{"compound": "HgS4Te2Zn5", "space_group": "R3", "system": "+1.5% shear strain between [11-20] and [0001]", "method": "DFT-r2SCAN", "strain energy Es [meV/atom]": 0.366, "τ_shear [GPa]": 0.333}
{"compound": "MgCdInBi", "space_group": "Pmmm", "system": "-2.4% uniaxial strain along [001], other dimensions held", "method": "MACE-MPA-0 (machine-learned potential)", "remark": "doubtful: it relaxed to a cell whose proportions differ from the given one's by over 8%", "strain energy Es [meV/atom]": 2.510, "uniaxial tensile stress (negative in compression) [GPa]": -1.301}